DFT results

We ran r2SCAN meta-GGA on Mg2ZrPt9 (space group P4/mmm) and found that its electronic DOS in a window of about ±0.4 eV centered on the Fermi energy is 0.666 states/eV per atom. When Mo substituting for Mn in YMn2Si2 (space group I4/mmm) (1 in 10) is calculated with HSE06 hybrid DFT, the electronic DOS in a window of about ±0.4 eV centered on the Fermi energy is 0.300 states/eV per atom, the spin polarisation of the electronic states near the Fermi level is -2.14 %, the net spin magnetization integrated over the cell is 34.82 μ_B and the highest spin moment of any atom is 4.075 μ_B. When Ga2Au3Y (space group #12) is calculated with DFT-LDA, the electronic DOS in a window of about ±0.4 eV centered on the Fermi energy is 0.360 states/eV per atom. When a neutral Sc self-interstitial (Sc_i) in PtScGe (space group #62) (24 atoms/cell) is calculated with optB88-vdW (remark: doubtful: the cell, or its vacuum, may be too small for this result), the electronic DOS in a window of about ±0.4 eV centered on the Fermi energy is 0.412 states/eV per atom. We ran r²SCAN+rVV10 on a Sn-on-Rh substitution (Sn_Rh) in L12 Rh3Ta (on 1 of 24 sublattice sites) and found that its electronic DOS in a window of about ±0.4 eV centered on the Fermi energy is 0.517 states/eV per atom. We ran HISS on Ag8Cu (space group P-3m1) and found that its electronic DOS in a window of about ±0.4 eV centered on the Fermi energy is 0.213 states/eV per atom. We ran r2SCAN meta-GGA on a neutral N interstitial defect (N_i) in In2Zr9Mg (space group #123) (24 atoms/cell) and found that its electronic DOS in a window of about ±0.4 eV centered on the Fermi energy is 0.863 states/eV per atom. When Ni2Ta5Ti (space group #115) is calculated with HSE06 hybrid DFT, the electronic DOS in a window of about ±0.4 eV centered on the Fermi energy is 0.486 states/eV per atom, the polycrystalline shear modulus in the Voigt-Reuss-Hill approximation is 103.8 GPa, the modulus of elasticity (Hill average) is 266.6 GPa, the stiffness matrix element C11 is 419.4 GPa, the stiffness matrix element C12 is 102.6 GPa and the stiffness matrix element C13 is 102.8 GPa. We ran HSE06 hybrid DFT on Ta2Ba3NaO9 (space group #164) and found that its electronic DOS in a window of about ±0.4 eV centered on the Fermi energy is 0.506 states/eV per atom. When a Ti-on-Pt substitution (Ti_Pt) in γ′-AlPt3 (x_Ti = 8.33%) is calculated with r2SCAN meta-GGA, the electronic DOS in a window of about ±0.4 eV centered on the Fermi energy is 0.367 states/eV per atom. When Ba3CaLa2N4 (space group Pm) is calculated with vdW-DF2, the electronic DOS in a window of about ±0.4 eV centered on the Fermi energy is 0.329 states/eV per atom and the mixing energy relative to Ca2LaN2 and Ba2LaN2 in the R-3m structure is 6.886 meV/atom. When PrNi4Cd (space group F-43m) is calculated with OFR2, the electronic DOS in a window of about ±0.4 eV centered on the Fermi energy is 1.247 states/eV per atom, the spin polarisation of the electronic states near the Fermi level is 58.32 % and the highest spin moment of any atom is 1.734 μ_B. When a neutral Al-on-Nb antisite (site 2 of 5) in Nb12Al3Sn (space group Pmmm) (32-atom cell) is calculated with optPBE-vdW, the electronic DOS in a window of about ±0.4 eV centered on the Fermi energy is 1.051 states/eV per atom. When a neutral Au-on-Nb antisite defect (Au_Nb) (site 2 of 3) in AuNb7 (space group #123) (32 atoms/cell) is calculated with HSE06 hybrid DFT, the electronic DOS in a window of about ±0.4 eV centered on the Fermi energy is 0.750 states/eV per atom. When Cs2IrClBr5 (space group I4mm) is calculated with DFT-LDA, the electronic DOS in a window of about ±0.4 eV centered on the Fermi energy is 0.890 states/eV per atom. When a neutral S vacancy (V_S) (site 2 of 4) in Bi5S7 (space group #12) (36 atoms/cell) is calculated with GGA-PBEsol, the electronic DOS in a window of about ±0.4 eV centered on the Fermi energy is 0.155 states/eV per atom. When a Zn-on-Mg substitution (Zn_Mg) (4-fold site) in AlIn4Mg3Ba2 (space group #21) (on 1 of 9 sublattice sites) is calculated with vdW-DF-C09, the electronic DOS in a window of about ±0.4 eV centered on the Fermi energy is 0.449 states/eV per atom. When a neutral Zr-on-Zn antisite in Zr2MnZn (space group P4/mmm) (32-atom cell) is calculated with GGA-PBEsol, the electronic DOS in a window of about ±0.4 eV centered on the Fermi energy is 0.968 states/eV per atom. When a P-on-N substitution (P_N) (next to 1 Ti and 5 Zr) in ordered Zr0.75Ti0.25N (space group #2) (on 1 of 16 sublattice sites) is calculated with HISS, the electronic DOS in a window of about ±0.4 eV centered on the Fermi energy is 0.314 states/eV per atom. When epsilon-FeSi-type NiSi is calculated with r2SCAN meta-GGA, the electronic DOS in a window of about ±0.4 eV centered on the Fermi energy is 0.320 states/eV per atom. We ran optPBE-vdW on Ir2Mg4GeSi (space group #187) and found that its electronic DOS in a window of about ±0.4 eV centered on the Fermi energy is 0.300 states/eV per atom. We ran HSE06 hybrid DFT on a Cd-on-Pt substitution (Cd_Pt) in CaF2-type Al2Pt (on 1 of 16 sublattice sites) and found that its electronic DOS in a window of about ±0.4 eV centered on the Fermi energy is 0.307 states/eV per atom. When a C-on-O substitution (C_O) (4-fold site) in Nb4BaO6 (space group #65) (on 1 of 18 sublattice sites) is calculated with GGA-PBEsol, the electronic DOS in a window of about ±0.4 eV centered on the Fermi energy is 0.314 states/eV per atom. We ran optB88-vdW on a W-on-Ti substitution (W_Ti) (13-fold site) in ordered Zr0.5Ti1.5Ru (space group #123) (on 1 of 12 sublattice sites) and found that its electronic DOS in a window of about ±0.4 eV centered on the Fermi energy is 0.767 states/eV per atom. We ran r2SCAN meta-GGA on a neutral Bi self-interstitial (Bi_i) in La6GeBi2Te3 (space group #12) (36 atoms/cell) and found that its electronic DOS in a window of about ±0.4 eV centered on the Fermi energy is 0.382 states/eV per atom. We ran HSE06 hybrid DFT on a neutral Ba vacancy (V_Ba) (site 2 of 2) in Sn2CaBa3O9 (space group #164) (30 atoms/cell) and found that its electronic DOS in a window of about ±0.4 eV centered on the Fermi energy is 0.669 states/eV per atom. When a Fe-on-Al substitution (Fe_Al) in cubic Al3Ti (on 1 of 24 sublattice sites) is calculated with HISS, the electronic DOS in a window of about ±0.4 eV centered on the Fermi energy is 0.366 states/eV per atom, the spin polarisation of the electronic states near the Fermi level is -1.48 % and the highest spin moment of any atom is 2.868 μ_B. When a neutral Sc-on-Bi antisite defect (Sc_Bi) in BiTi2Sc2Sb (space group #107) (30 atoms/cell) is calculated with HSE12s, the electronic DOS in a window of about ±0.4 eV centered on the Fermi energy is 0.869 states/eV per atom. When Al4PdIr3La2 (space group #115) is calculated with OFR2, the electronic DOS in a window of about ±0.4 eV centered on the Fermi energy is 0.642 states/eV per atom. When a neutral La vacancy (V_La) in Pt8La2P (space group #8) (33 atoms/cell) is calculated with HSE06 hybrid DFT, the electronic DOS in a window of about ±0.4 eV centered on the Fermi energy is 0.357 states/eV per atom. We ran r2SCAN meta-GGA on Ge substituting for C in Zr8C3N4O (space group R-3m) (1 in 6) and found that its electronic DOS in a window of about ±0.4 eV centered on the Fermi energy is 0.276 states/eV per atom. We ran vdW-DF-C09 on a Sb-on-Al substitution (Sb_Al) (site 1 of 3) in Al5W (space group #182) (on 1 of 30 sublattice sites) and found that its electronic DOS in a window of about ±0.4 eV centered on the Fermi energy is 0.244 states/eV per atom.